DFT results

- In2AlSb3 [I-4m2], p-type transport: r2SCAN with spin–orbit coupling (remark: The undoped crystal's own electrons and holes change the coefficient by 10 μV/K or more up to 10¹⁹ per cm³ at 900 K, and the second set's often at heavier doping and lower temperature too. Those values hang on the gap, and on giving electrons and holes the same relaxation time. r2SCAN usually makes a gap too narrow. HSE06 gives these bands a gap of 0.70 eV) 600 K Seebeck coefficient when doped to 1e+18 carriers per cubic centimeter 490 uV/K, 600 K Seebeck coefficient when doped to 1e+19 carriers per cubic centimeter 308 uV/K, 600 K Seebeck coefficient when doped to 1e+20 carriers per cubic centimeter 146 uV/K, 600 K Seebeck coefficient when doped to 1e+21 carriers per cubic centimeter 52 uV/K